[an independent-particle absorption spectrum (r2SCAN, shifted to HSE06's gap)] Lu2ZrO3F4 (C2, #5), gap: HSE06, wavelength: 589, thickness: 500: calculated blueshift of the optical absorption onset from the electronic band gap = 0.14 eV, variation of the optical absorption onset with polarisation = 0.30 eV, abs. coeff. (589 nm) = 0.00 per μm, theoretical maximum solar cell efficiency for a film 500 nm thick = 0.0 %, refractive index at 589 nm = 1.85, optical birefringence at 589 nm = 0.062
[an independent-particle absorption spectrum (r2SCAN+rVV10, shifted to HSE06's gap)] LiLuBr2Cl2 (P2/c, #13), gap: HSE06, wavelength: 589, thickness: 500: calculated blueshift of the optical absorption onset from the electronic band gap = 0.21 eV, variation of the optical absorption onset with polarisation = 0.27 eV, abs. coeff. (589 nm) = 0.00 per μm, theoretical maximum solar cell efficiency for a film 500 nm thick = 0.0 %, refractive index at 589 nm = 1.87, optical birefringence at 589 nm = 0.068
[an independent-particle absorption spectrum (r2SCAN+rVV10, shifted to HSE06's gap)] RbLa2CuS6 (C2/m, #12), gap: HSE06, wavelength: 589, thickness: 500: calculated blueshift of the optical absorption onset from the electronic band gap = 0.18 eV, variation of the optical absorption onset with polarisation = 0.93 eV, abs. coeff. (589 nm) = 2.82 per μm, theoretical maximum solar cell efficiency for a film 500 nm thick = 23.6 %, refractive index at 589 nm = 2.52, optical birefringence at 589 nm = 0.587
[an independent-particle absorption spectrum (r2SCAN, shifted to HSE06's gap)] La2Se3 (P-3m1), gap: HSE06, wavelength: 589, thickness: 500: calculated blueshift of the optical absorption onset from the electronic band gap = 0.15 eV, variation of the optical absorption onset with polarisation = 0.16 eV, abs. coeff. (589 nm) = 0.00 per μm, theoretical maximum solar cell efficiency for a film 500 nm thick = 8.8 %, refractive index at 589 nm = 2.88, optical birefringence at 589 nm = 0.040
[an independent-particle absorption spectrum (r2SCAN+rVV10, shifted to HSE06's gap)] CsBi2CuS4 (Cmc21, #36), gap: HSE06, wavelength: 589, thickness: 500: calculated blueshift of the optical absorption onset from the electronic band gap = 0.06 eV, variation of the optical absorption onset with polarisation = 0.14 eV, abs. coeff. (589 nm) = 6.08 per μm, theoretical maximum solar cell efficiency for a film 500 nm thick = 29.0 %, refractive index at 589 nm = 4.03, optical birefringence at 589 nm = 0.810
[an independent-particle absorption spectrum (r2SCAN+rVV10, shifted to HSE06's gap)] RhTe6Cl3 (R-3c, #167), gap: HSE06, wavelength: 589, thickness: 500: calculated blueshift of the optical absorption onset from the electronic band gap = 0.15 eV, variation of the optical absorption onset with polarisation = 0.00 eV, abs. coeff. (589 nm) = 5.62 per μm, theoretical maximum solar cell efficiency for a film 500 nm thick = 23.4 %, refractive index at 589 nm = 4.19, optical birefringence at 589 nm = 0.368
[an independent-particle absorption spectrum (r2SCAN, shifted to HSE06's gap)] Sr2PI2 (C2/m, #12), gap: HSE06, wavelength: 589, thickness: 500: calculated blueshift of the optical absorption onset from the electronic band gap = 0.04 eV, refractive index at 589 nm = 2.24, optical birefringence at 589 nm = 0.317
[an independent-particle absorption spectrum (r2SCAN, shifted to HSE06's gap)] K5Th2F13 (Amm2, #38), gap: HSE06, wavelength: 589, thickness: 500: calculated blueshift of the optical absorption onset from the electronic band gap = 0.05 eV, refractive index at 589 nm = 1.49, optical birefringence at 589 nm = 0.003
[an independent-particle absorption spectrum (r2SCAN+rVV10, shifted to HSE06's gap)] YHgBr3 (P-3), gap: HSE06, wavelength: 589, thickness: 500: calculated blueshift of the optical absorption onset from the electronic band gap = 0.54 eV, variation of the optical absorption onset with polarisation = 0.40 eV, abs. coeff. (589 nm) = 0.77 per μm, theoretical maximum solar cell efficiency for a film 500 nm thick = 17.5 %, refractive index at 589 nm = 2.52, optical birefringence at 589 nm = 0.602
[an independent-particle absorption spectrum (r2SCAN, shifted to HSE06's gap)] RbNaCu6S4 (P-1), gap: HSE06, wavelength: 589, thickness: 500: calculated blueshift of the optical absorption onset from the electronic band gap = 0.09 eV, refractive index at 589 nm = 2.94, optical birefringence at 589 nm = 0.154
[an independent-particle absorption spectrum (r2SCAN+D4, shifted to HSE06's gap)] MoNICl2 (P-1, #2), gap: HSE06, wavelength: 589, thickness: 500: calculated blueshift of the optical absorption onset from the electronic band gap = 0.00 eV, variation of the optical absorption onset with polarisation = 0.13 eV, abs. coeff. (589 nm) = 27.07 per μm, theoretical maximum solar cell efficiency for a film 500 nm thick = 31.5 %, refractive index at 589 nm = 2.14, optical birefringence at 589 nm = 1.458
[an independent-particle absorption spectrum (r2SCAN+rVV10, shifted to HSE06's gap)] CsNbI6 (C2/c), gap: HSE06, wavelength: 589, thickness: 500: calculated blueshift of the optical absorption onset from the electronic band gap = 0.08 eV, refractive index at 589 nm = 2.29, optical birefringence at 589 nm = 0.966
[an independent-particle absorption spectrum (r2SCAN+D4, shifted to HSE06's gap)] ScTeI (Pmmn), gap: HSE06, wavelength: 589, thickness: 500: calculated blueshift of the optical absorption onset from the electronic band gap = 0.44 eV, variation of the optical absorption onset with polarisation = 0.62 eV, abs. coeff. (589 nm) = 6.10 per μm, theoretical maximum solar cell efficiency for a film 500 nm thick = 18.1 %
[an independent-particle absorption spectrum (r2SCAN+rVV10, shifted to HSE06's gap)] cubic CdTe, gap: HSE06, wavelength: 589, thickness: 500: calculated blueshift of the optical absorption onset from the electronic band gap = 0.03 eV, variation of the optical absorption onset with polarisation = 0.00 eV, abs. coeff. (589 nm) = 4.91 per μm, theoretical maximum solar cell efficiency for a film 500 nm thick = 29.1 %, refractive index at 589 nm = 2.99, optical birefringence at 589 nm = 0.000; vs experiment: refractive index = 2.7 (zincblende, 298 K)
[an independent-particle absorption spectrum (r2SCAN, shifted to HSE06's gap)] HfTa2O6F2 (Cm, #8), gap: HSE06, wavelength: 589, thickness: 500: calculated blueshift of the optical absorption onset from the electronic band gap = 0.69 eV, variation of the optical absorption onset with polarisation = 0.07 eV, abs. coeff. (589 nm) = 0.00 per μm, theoretical maximum solar cell efficiency for a film 500 nm thick = 0.0 %, refractive index at 589 nm = 2.02, optical birefringence at 589 nm = 0.112
[an independent-particle absorption spectrum (r2SCAN, shifted to HSE06's gap)] ZnPdTeO6 (P312), gap: HSE06, wavelength: 589, thickness: 500: calculated blueshift of the optical absorption onset from the electronic band gap = 0.36 eV, variation of the optical absorption onset with polarisation = 0.11 eV, abs. coeff. (589 nm) = 0.00 per μm, theoretical maximum solar cell efficiency for a film 500 nm thick = 1.3 %, refractive index at 589 nm = 2.45, optical birefringence at 589 nm = 0.292